First-principles data

RPBE against the same mixture relaxed again predicts that La$_2$NiGaSi$_2$ in Imm2 (compare: mixture) has a RPBE energy relative to the mixture of competing phases of 33 meV per atom.